First-principles data

formula & space group & functional & result \\
\hline
tetragonal AcCu2Si2 & I4/mmm, No. 139 & r2SCAN meta-GGA & shear modulus 67 GPa; Young's modulus 166 GPa \\
monoclinic MoCrAl3Si & C2, No. 5 & r2SCAN meta-GGA & bulk elastic modulus 140 GPa \\